tetragonal La$_2$O$_2$Te (I4/mmm) / HSE06@PBE / calculated minimum direct band gap 3.298 eV
trigonal GaBPSb (P3m1), +1% biaxial strain in the (0001) plane / WC / calculated minimum direct band gap 0.651 eV
cubic ZnS, -1.2% biaxial strain in the (001) plane / r2SCAN / calculated minimum direct band gap 2.722 eV; vs expt.: unstrained ZnS (sphalerite, F-43m): band gap = 3.6 eV (at Γ)
zincblende AlP (F$\bar{4}$3m), +2.4% uniaxial strain along [001] / LDA / calculated minimum direct band gap 3.095 eV; vs expt.: unstrained AlP (F-43m): smallest direct gap = 3.6 eV (298 K)
antifluorite Li$_2$Se, at 2 GPa / GW (G0W0@PBEsol) / calculated minimum direct band gap 5.198 eV
α-B, -2.4% biaxial strain in the (10-10) plane, other dimensions held / r2SCAN / calculated minimum direct band gap 1.767 eV; vs expt.: B (amorphous): smallest direct gap = 2.08 eV (298 K, onset of direct absorption, tentative assignment, 0.37 um film, optical absorption)
rocksalt BaS (Fm$\bar{3}$m), -2.4% biaxial strain in the (110) plane, other dimensions held / WC / calculated minimum direct band gap 1.971 eV; vs expt.: unstrained BaS (NaCl type, Fm-3m): smallest direct gap = 3.94 eV (single crystal, 2 K, direct gap at X point)
rhombohedral NaScSe$_2$ (R$\bar{3}$m) / rSCAN / calculated minimum direct band gap 2.287 eV